Q: What does r²SCAN+rVV10 give for the etch step CF4(g) → CF3 (on 3 Mo) + F (on 1 Mo) (CF4 breaking its C-F bond) on pristine β-Mo₂N(001) (surface area of 1.44 nm² per cell) (remark: its electronic state is in doubt; r2SCAN+rVV10's magnetism here may be an artefact; the surface is metastable, as it has a lower form)?
A: The Bader charge of the reacting Mo atom at the transition state is 1.14 e, the Bader charge of the reacting C atom at the transition state is 2.24 e and the Bader charge of the reacting F atom at the transition state is -0.62 e.